First-principles data

| Formula | Case | Method | Remark | Result |
|---|---|---|---|---|
| wurtzite AlN carrying Be on the cation sublattice at 2.08% site occupancy and O on the anion sublattice at 2.08% site occupancy | stress-free, one quasi-random Al47BeN47O cell, single domain | HSE06 | not checked against measurements | piezoelectric constant e33 1.54 C/m²; piezoelectric constant e31 -0.57 C/m²; piezoelectric constant e15 -0.31 C/m²; piezoelectric constant e31,f of a clamped film -1.01 C/m² |
| Pca2₁ ZrO2 with 6.25% Ge on the cation sites | (111) film at -2% biaxial strain, one quasi-random Zr30Ge2O64 cell, single domain, axis 1 the long one and 3 along the polarization as counted from fluorite | PBEsol | not checked against measurements | piezoelectric constant e33 -2.85 C/m²; piezoelectric constant e31 -2.22 C/m²; piezoelectric constant e32 -3.00 C/m²; piezoelectric constant e15 -0.32 C/m²; piezoelectric constant e24 1.10 C/m² |
| Sr and Ti co-doped wurtzite AlN (8.33% and 8.33% of cation sites, respectively) | stress-free, one quasi-random Al40Sr4Ti4N48 cell, single domain | LDA | not checked against measurements | piezoelectric constant e33 1.68 C/m²; piezoelectric constant e31 -0.55 C/m²; piezoelectric constant e15 -0.40 C/m²; piezoelectric constant e31,f of a clamped film -1.24 C/m² |
| wurtzite-type AlN with gadolinium substituted on 16.7% of the cation sites | (0001) film at +2% biaxial strain, one quasi-random Al40Gd8N48 cell, single domain | r2SCAN | not checked against measurements | piezoelectric constant e33 1.91 C/m²; piezoelectric constant e31 -0.56 C/m²; piezoelectric constant e15 -0.24 C/m²; piezoelectric constant e31,f of a clamped film -1.31 C/m² |
| Hf0.5Zr0.5O2 (polar orthorhombic Pca2₁) doped with Ba on 3.12% of the cation sublattice and charge-balanced by vacancies on 1.56% of O sites | (001) film at +1% biaxial strain, one quasi-random Zr16Hf15BaO63 cell, single domain, axis 1 the long one and 3 along the polarization as counted from fluorite | r²SCAN+rVV10 | not checked against measurements | piezoelectric constant e33 -1.80 C/m²; piezoelectric constant e31 -2.18 C/m²; piezoelectric constant e32 -1.91 C/m²; piezoelectric constant e15 -0.40 C/m²; piezoelectric constant e24 0.52 C/m² |
| ZrO2 (polar orthorhombic Pca2₁) doped with Ca on 3.12% of the cation sublattice and charge-balanced by vacancies on 1.56% of O sites | (111) film at +2% biaxial strain, one quasi-random Zr31CaO63 cell, single domain, axis 1 the long one and 3 along the polarization as counted from fluorite | LDA | not checked against measurements | piezoelectric constant e33 -1.18 C/m²; piezoelectric constant e31 -0.55 C/m²; piezoelectric constant e32 -1.74 C/m²; piezoelectric constant e15 -0.05 C/m²; piezoelectric constant e24 1.02 C/m² |
| polar orthorhombic (Pca21) ZrO2 with Nb on 6.25% of the cation sites and N on 3.12% of the anion sites | stress-free, one quasi-random Zr30Nb2O62N2 cell, single domain, axis 1 the long one and 3 along the polarization as counted from fluorite | LDA | not checked against measurements | piezoelectric constant e33 -1.73 C/m²; piezoelectric constant e31 -1.44 C/m²; piezoelectric constant e32 -1.86 C/m²; piezoelectric constant e15 -0.26 C/m²; piezoelectric constant e24 0.85 C/m² |
| wurtzite-type Al0.75Sc0.25N with indium substituted on 4.17% of the cation sites | stress-free, one quasi-random Al34Sc12In2N48 cell, single domain | PBEsol | not checked against measurements | piezoelectric constant e33 2.21 C/m²; piezoelectric constant e31 -0.72 C/m²; piezoelectric constant e15 -0.30 C/m²; piezoelectric constant e31,f of a clamped film -1.92 C/m² |
| wurtzite Al0.67Sc0.33N with Zn on 4.17% of the cation sites and O on 4.17% of the anion sites | stress-free, one quasi-random Al30Sc16Zn2N46O2 cell, single domain | PBEsol | not checked against measurements | piezoelectric constant e33 3.08 C/m²; piezoelectric constant e31 -0.78 C/m²; piezoelectric constant e15 -0.24 C/m²; piezoelectric constant e31,f of a clamped film -3.16 C/m² |
| Be and Si co-doped wurtzite AlN (25% and 25% of cation sites, respectively) | stress-free, one quasi-random Al24Be12Si12N48 cell, single domain | r²SCAN+rVV10 | not checked against measurements | piezoelectric constant e33 1.09 C/m²; piezoelectric constant e31 -0.33 C/m²; piezoelectric constant e15 -0.15 C/m²; piezoelectric constant e31,f of a clamped film -0.60 C/m² |
| Ga and Lu co-doped wurtzite AlN (12.5% and 12.5% of cation sites, respectively) | stress-free, one quasi-random Al36Ga6Lu6N48 cell, single domain | r2SCAN | not checked against measurements | piezoelectric constant e33 1.55 C/m²; piezoelectric constant e31 -0.59 C/m²; piezoelectric constant e15 -0.31 C/m²; piezoelectric constant e31,f of a clamped film -1.17 C/m² |
| gadolinium- and gallium-doped Pca2_1 Hf0.5Zr0.5O2 with the two dopants on 3.12% and 3.12% of the cation sites respectively and 1.56% of the O sites vacant for charge compensation | stress-free, one quasi-random Hf15Zr15GdGaO63 cell, single domain, axis 1 the long one and 3 along the polarization as counted from fluorite | PBEsol | not checked against measurements | piezoelectric constant e33 -1.19 C/m²; piezoelectric constant e31 -1.18 C/m²; piezoelectric constant e32 -1.38 C/m²; piezoelectric constant e15 -0.14 C/m²; piezoelectric constant e24 0.79 C/m² |
| Zn and Hf co-doped wurtzite GaN (16.7% and 16.7% of cation sites, respectively) | (0001) film at +2% biaxial strain, one quasi-random Ga32Zn8Hf8N48 cell, single domain | PBEsol | not checked against measurements | piezoelectric constant e33 2.27 C/m²; piezoelectric constant e31 -0.33 C/m²; piezoelectric constant e15 -0.16 C/m²; piezoelectric constant e31,f of a clamped film -1.40 C/m² |
| wurtzite-type Al0.67Sc0.33N with gallium substituted on 16.7% of the cation sites | (0001) film at +2% biaxial strain, one quasi-random Al24Sc16Ga8N48 cell, single domain | LDA | not checked against measurements | piezoelectric constant e33 3.44 C/m²; piezoelectric constant e31 -0.75 C/m²; piezoelectric constant e15 -0.16 C/m²; piezoelectric constant e31,f of a clamped film -3.68 C/m² |
| Zn and V co-doped wurtzite AlN (16.7% and 8.33% of cation sites, respectively) | stress-free, one quasi-random Al36Zn8V4N48 cell, single domain | HSE06 | not checked against measurements | piezoelectric constant e33 1.34 C/m²; piezoelectric constant e31 -0.44 C/m²; piezoelectric constant e15 -0.22 C/m²; piezoelectric constant e31,f of a clamped film -0.88 C/m² |
| wurtzite Al0.67Sc0.33N with In on 2.08% of the cation sites | stress-free, one quasi-random Al31Sc16InN48 cell, single domain | LDA | not checked against measurements | piezoelectric constant e33 2.81 C/m²; piezoelectric constant e31 -0.81 C/m²; piezoelectric constant e15 -0.27 C/m²; piezoelectric constant e31,f of a clamped film -2.92 C/m² |
| Ca and V co-doped wurtzite AlN (16.7% and 8.33% of cation sites, respectively) | stress-free, one quasi-random Al36Ca8V4N48 cell, single domain | PBEsol | not checked against measurements | piezoelectric constant e33 1.60 C/m²; piezoelectric constant e31 -0.48 C/m²; piezoelectric constant e15 -0.39 C/m²; piezoelectric constant e31,f of a clamped film -1.22 C/m² |
| Sc-doped wurtzite GaN (16.7% of cations replaced), dopants in full columns along [0001] | stress-free, Ga40Sc8N48 cell, single domain | HSE06 | not checked against measurements | piezoelectric constant e33 1.17 C/m²; piezoelectric constant e31 -0.46 C/m²; piezoelectric constant e15 -0.28 C/m²; piezoelectric constant e31,f of a clamped film -0.86 C/m² |
| polar orthorhombic (Pca21) ZrO2 with Gd on 3.12% of the cation sites and F on 1.56% of the anion sites | stress-free, one quasi-random Zr31GdO63F cell, single domain, axis 1 the long one and 3 along the polarization as counted from fluorite | r2SCAN | not checked against measurements | piezoelectric constant e33 -1.47 C/m²; piezoelectric constant e31 -1.91 C/m²; piezoelectric constant e32 -1.87 C/m²; piezoelectric constant e15 -0.30 C/m²; piezoelectric constant e24 0.73 C/m² |
| Hf0.5Zr0.5O2 (polar orthorhombic Pca2₁) doped with Sr on 3.12% of the cation sublattice and charge-balanced by vacancies on 1.56% of O sites | (001) film at +1% biaxial strain, one quasi-random Zr16Hf15SrO63 cell, single domain, axis 1 the long one and 3 along the polarization as counted from fluorite | r2SCAN | not checked against measurements | piezoelectric constant e33 -1.66 C/m²; piezoelectric constant e31 -2.41 C/m²; piezoelectric constant e32 -1.86 C/m²; piezoelectric constant e15 -0.46 C/m²; piezoelectric constant e24 0.50 C/m² |
| cation-codoped polar orthorhombic ZrO2 containing In (6.25% of cation sites) and Ta (6.25% of cation sites) | stress-free, one quasi-random Zr28In2Ta2O64 cell, single domain, axis 1 the long one and 3 along the polarization as counted from fluorite | PBEsol | not checked against measurements | piezoelectric constant e33 -1.59 C/m²; piezoelectric constant e31 -1.90 C/m²; piezoelectric constant e32 -1.76 C/m²; piezoelectric constant e15 -0.28 C/m²; piezoelectric constant e24 0.76 C/m² |
| wurtzite AlN:Hf with 18.8% cation-site substitution and 6.25% of cation sites vacant for charge compensation | stress-free, one quasi-random Al36Hf9N48 cell, single domain | r²SCAN+rVV10 | not checked against measurements | piezoelectric constant e33 2.90 C/m²; piezoelectric constant e31 -0.49 C/m²; piezoelectric constant e15 -0.30 C/m²; piezoelectric constant e31,f of a clamped film -1.89 C/m² |
| wurtzite-type AlN with scandium substituted on 16.7% of the cation sites | (0001) film at 0% biaxial strain, one quasi-random Al40Sc8N48 cell, single domain | LDA | not checked against measurements | piezoelectric constant e33 2.18 C/m²; piezoelectric constant e31 -0.75 C/m²; piezoelectric constant e15 -0.32 C/m²; piezoelectric constant e31,f of a clamped film -1.82 C/m² |
| polar orthorhombic (Pca2_1) Hf0.5Zr0.5O2, La on 6.25% of cation sites, compensating O vacancies on 1.56% of O sites, uncompensated O vacancies on 3.12% of O sites | stress-free, one quasi-random Hf15Zr15La2O61 cell, single domain, axis 1 the long one and 3 along the polarization as counted from fluorite | HSE06 | not checked against measurements | piezoelectric constant e33 -1.43 C/m²; piezoelectric constant e31 -1.64 C/m²; piezoelectric constant e32 -1.55 C/m²; piezoelectric constant e15 -0.35 C/m²; piezoelectric constant e24 0.47 C/m² |